Calculated properties

With rev-vdW-DF2, we obtain for MoO2F2 adsorbed on Mo(110) precovered with 23.2 B per nm² (1.12 nm² cell) a Mo-F bond length of the adsorbed species of 1.86 Å and a Mo-O bond length of the adsorbed species of 1.69 Å. Calculations on the gas-phase reaction BiCl2(NEt2) → BiCl2 + NEt2 with PBE0-D3(BJ) yield a d(Bi-N) to the leaving ligand in the reactant of 2.107 Å, a cumulative Wiberg-Mayer bond order of the leaving ligand to the remaining fragment of 0.91, a compliance-based force constant of the bond that breaks of 235 N/m, a total Bader charge of the departing ligand in the reactant complex of -0.40 e and an electronic dissociation energy to unrelaxed fragments of 220 kJ mol⁻¹. Calculations on phosphorus at the oxygen position in monoclinic HfO2 (charge +2, spin 1/2, on the O site with 3 Hf at a mean 2.08 Å, about C1 symmetry, nucleus: P with 1 O at 1.69 Å and 3 Hf at 2.50 to 2.82 Å, part of the defect and with the most spin) with PBEsol on HSE06 geometries (remark: this charge is never the stable one; the isotropic part lacks core polarization; in a test radical the isotropic part was over 25% off the all-electron value) yield an isotropic ³¹P hyperfine coupling constant of 246 MHz and an anisotropic part of the ³¹P hyperfine tensor, (A∥ − a_iso)/2 of 206 MHz. With r2SCAN+rVV10, we obtain for individual Pb atom on a free-standing 1H-WS2 membrane with a defect cut from its upper face by removing one W and three S atoms bonded to it (at the saddle point for penetration through the sheet) a height relative to the layer mid-plane (negative below) of -0.83 Å, a Bader charge of Pb of 0.57 e, a Hirshfeld magnetic moment of Pb of 0.00 μB, a net magnetic moment (spin) of 0 μB, a closest Pb–S distance of 2.52 Å and a closest Pb–W distance of 2.80 Å. Calculations on Hf0.5Zr0.5O2:Ga (Pca2₁, 6.25% cation-site substitution, 1.56% of O sites vacant for charge balance) ((001)-oriented film at +1% biaxial strain, single Hf15Zr15Ga2O63 special quasirandom structure, lowest unconstrained polarization-switching path found for 32 formula units) with HSE06 on r2SCAN+rVV10 geometries (remark: not checked against measurements; the path passes a structure below both polar states) yield a ΔEsw (switching barrier) of 9.7 meV per formula unit. Calculations on gaseous SFBr (name: bromofluorosulfur) with ωB97X-D3(BJ) yield a ZPE of 0.094 eV. With HSE06-D3(BJ)//r2SCAN+rVV10, we obtain for the reaction [C5H9O2]* + Mo(CO)6 → [C5H9O2]Mo(CO)5* + CO at a full inhibitor layer of pivalic acid (bound by tBuCOOH + OH* → C5H9O2* + H2O; 2.8 per nm²) on a-SiO2 slab with 4.1 surface OH per nm² (1.45 nm² surface unit cell) (remark: not checked against measurements; one patch of a glass that a learned potential made; the slab has a lower form) a transition-state level, with the zero of energy at the separated reactants of 0.90 eV, an activation barrier from the adsorbed state of 1.47 eV, an energy change of reaction from isolated reactants to adsorbed products of 0.57 eV and an energy of the separated products relative to the separated reactants of 0.54 eV. With transition-state theory on ωB97M-V//r2SCAN+rVV10, we obtain for H2O adsorbed on a full inhibitor layer of methanesulfonic acid (bound by MeSO3H + NH2* → CH3SO3* + NH3; 3.4 per nm²) on a-Si3N4 with 4.3 NH2/nm² and 4.3 NH/nm² (at a gas pressure of 10 Pa, in a 1.16 nm² simulation cell) (remark: r2SCAN+rVV10 missed its lab check on layers' densities and losses; one patch of a glass that a learned potential made; the slab has a lower form) a base-10 logarithm of the equilibrium fractional coverage of the intact adsorbate at 250 °C, without reactions of -6.1. Calculations on an O atom (neighbours Zn at 1.83 Å (which has 3 O), Ga at 1.85 Å (4 O), In at 2.30 Å (5 O); 2.68 Å from the defect) at an O vacancy (charge +1; the missing O was bonded to 2 In and 2 Zn; nearest metals In at 1.9 Å, In at 2.3 Å, Zn at 2.3 Å, Zn at 2.4 Å and Zn at 3.4 Å) in a-InGaZnO (In:Ga:Zn = 1:3:2) with LAK on r2SCAN geometries (remark: not checked against measurements; a learned potential made the glass; this form is never the stable one in HSE06) yield a ¹⁷O isotropic hyperfine coupling constant of -121 MHz, a ¹⁷O hyperfine principal value (smallest in magnitude) of -114 MHz, an intermediate-magnitude principal value of the ¹⁷O hyperfine tensor of -115 MHz and a ¹⁷O hyperfine principal value (largest in magnitude) of -133 MHz. With HISS, we obtain for nitrogen incorporated in place of oxygen in an amorphous In-Zn-O network (In-to-Zn ratio of 2 to 1) (remark: a learned potential made the glass; not checked against measurements, and a related check on crystals missed; the sites that gave a value needn't be typical) a standard deviation σ of the site-resolved reaction energies for filling oxygen vacancies of charge 0 from ½N2 to give defects of charge -1 with the Fermi level at the bottom of the conduction band of 0.64 eV. Calculations on a free-standing (100) film of 2 cation layers cut from polar orthorhombic (Pca21) ZrO2 (polar axis c, with 2 H2O taken up on each face per 26 Å² cell) with one-shot HSE06 on r2SCAN+rVV10 orbitals and geometries (remark: not checked against measurements) yield a total energy referenced to the bulk monoclinic (P21/c) crystal and isolated H2O molecules at T = 0 K of 59.7 meV per cation and a polymorph energy of the bulk from which the slab was cut, measured from the monoclinic (P21/c) bulk of 62.4 meV per cation. Calculations on an O atom (neighbours Ga at 1.82 Å (which has 3 O), Zn at 1.95 Å (4 O), In at 2.07 Å (4 O); 2.79 Å from the defect) at an O vacancy (charge +1; the missing O was bonded to 2 In and 1 Ga; nearest metals Ga at 1.7 Å, In at 2.3 Å, In at 2.3 Å, Ga at 3.3 Å and Zn at 3.3 Å) in a-InGaZnO4 (low density, 4.75 g/cc) with LAK on r2SCAN geometries (remark: not checked against measurements; a learned potential made the glass; this form is never the stable one in HSE06) yield a ¹⁷O isotropic hyperfine coupling constant of -75.5 MHz, a ¹⁷O hyperfine principal value (smallest in magnitude) of -67.2 MHz, an intermediate-magnitude principal value of the ¹⁷O hyperfine tensor of -67.3 MHz and a ¹⁷O hyperfine principal value (largest in magnitude) of -91.9 MHz. With ωB97M-V/SMD//B3LYP-D4, we obtain for the third transition state in the aqueous cleavage of the Si-N bond of Si(NH2)F2-NHSiH3 (a cluster model of silicon nitride) by water (3 further explicit waters, in pure water, associative path; at this point: 2 H transfers) a Wiberg bond index of the Si–N bond to the leaving group of 0.77, an intrinsic atomic orbital partial charge on the central silicon atom of 1.88 e and a net atomic charge of the leaving N from IAO population analysis of -1.19 e. With RPBE//rev-vdW-DF2, we obtain for the reaction Ni(CH3N(CH3)CH2CHN(CH3)CH3)* → Ni* + CH3N(CH3)CH2CHN(CH3)CH3* on Al/Ni-terminated NiAl(110) (remark: the saddle has no imaginary mode on a rigid slab; DFT didn't follow the whole path) an ETS − EIS, with the adsorbed reactant as initial state of 1.56 eV. Calculations on ZrCo6Ge6 (P6/mmm, hexagonal) (r2SCAN lattice parameters and atomic positions) with PBEsol + Boltzmann transport with a constant mean free path (remark: not checked against measurements) yield an orbital contribution to the transverse MR ratio (3-axis avg., B·λ = 100 T·nm) of 1.8 %, an orbital contribution to the transverse MR ratio (3-axis avg., B·λ = 1000 T·nm) of 44 %, a longitudinal orbital magnetoresistance Δρ/ρ at Bℓ = 100 T nm, averaged over three axes of 0.62 % and a longitudinal orbital magnetoresistance Δρ/ρ at Bℓ = 1000 T nm, averaged over three axes of 14 %. Calculations on decohesion between adjacent (100) planes in TaC (Fm-3m, cubic) (separated between two adjacent mixed Ta–C layers, originally 2.23 Å apart) with r²SCAN yield a rigid-body separation energy E_sep at a crack opening of 1.05 Å of 2.924 J m⁻², a rigid-body separation energy E_sep at a crack opening of 1.4 Å of 3.410 J m⁻², a rigid-body separation energy E_sep at a crack opening of 1.9 Å of 3.779 J m⁻², a rigid-body separation energy E_sep at a crack opening of 2.6 Å of 4.024 J m⁻², a rigid-body separation energy E_sep at a crack opening of 3.6 Å of 4.172 J m⁻² and a decohesion energy for complete rigid separation of 4.241 J m⁻². With harmonic transition-state theory on RPBE//rev-vdW-DF2, we obtain for the reaction Ru(MeCp)2* → Ru(MeCp)* + (MeCp)* on Ru(0001) (remark: the saddle is mainly another motion than the bond's breaking; the reactant is unbound in this method, so this means little) a log10 of the rate constant of the forward reaction in s⁻¹ at 200 °C of -1.4, a log10 of the rate constant of the forward reaction in s⁻¹ at 300 °C of 1.1 and a log10 of the rate constant of the forward reaction in s⁻¹ at 400 °C of 2.9. With DD-PBE0 on HSE06 geometries, we obtain for N on O's site next to a vacancy of Ga in β-Ga2O3 (C2/m) (charge +3, spin 1/2, on the Ga site with 4 O at a mean 1.84 Å and the O site with 3 Ga at a mean 1.91 Å, about Cs symmetry, nucleus: N with 3 O at 1.32 to 1.33 Å, part of the defect and with the most spin) an isotropic ¹⁴N hfcc of 124 MHz, a dipolar hyperfine coupling T of ¹⁴N (A∥ = A_iso + 2T) of 31.7 MHz, a ¹⁴N nuclear quadrupole coupling constant of -5.29 MHz and a Voronoi spin population of the atom of 0.495 electrons. With scalar-relativistic CCSD(T), we obtain for an isolated pair of neutral Ni and Hg atoms (lowest electronic state found, head-on collision, by centre-of-mass energy) (remark: not checked against measurements) a distance of closest approach r0 at E = 1 eV of 2.089 Å, a distance of closest approach r0 at E = 30 eV of 1.408 Å, a distance of closest approach r0 at E = 100 eV of 1.133 Å and a distance of closest approach r0 at E = 300 eV of 0.889 Å. Calculations on Zr-substituted wurtzite AlN (cation-site fraction 6.25%) with compensating cation vacancies (cation-site fraction 2.08%) ((0001) film, +3% epitaxial strain, one Al44Zr3N48 SQS supercell) with r²SCAN (remark: not checked against measurements) yield a vL along c at constant D of 9.52 km s⁻¹. Calculations on the gas-phase dissociative electron attachment e⁻ + tBuBr → tBu + Br⁻ (parent molecule: tert-butyl bromide) with CCSD(T)//ωB97X-D3(BJ) (remark: not checked against measurements) yield a thermochemical reaction threshold ΔE(0 K) of -0.28 eV. Calculations on an adlayer of AlF on W(110) (1.14 nm² cell) with rev-vdW-DF2 (remark: lies above a mixture of thinner and denser layers in rev-vdW-DF2) yield an eΦ at an adsorbate coverage of 3.5 per nm² of 4.84 eV, a mean Bader charge per adsorbate at 3.5 per nm² of 0.64 e, an eΦ at an adsorbate coverage of 5.3 per nm² of 4.79 eV and a mean Bader charge per adsorbate at 5.3 per nm² of 0.59 e. Calculations on the loss of neutral Hf from gas-phase Hf(SH)⁺ to give SH⁺ with ωB97M-V//ωB97X-D3(BJ) (remark: not checked against measurements; spin-contaminated; an atom's spin-orbit lowering may be too small) yield an E_diss at 0 K of 7.47 eV. With HSE06 (partly with r2SCAN force constants) + T-matrix and Boltzmann transport, we obtain for silicon at the nitrogen position in wurtzite AlN (P63mc, hexagonal) (1×10²⁰ cm⁻³ of defects in the -1 charge state, neglecting phonon-carrier scattering) (remark: the same calculation in r2SCAN missed its lab check on dopants that give free carriers; the defect's scattering is probably a little low; the change in the bonds probably reaches beyond the atoms calculated) a 300 K lattice thermal conductivity k⊥c of 143 W/m-K and a κL ∥ c at 300 K of 141 W/m-K.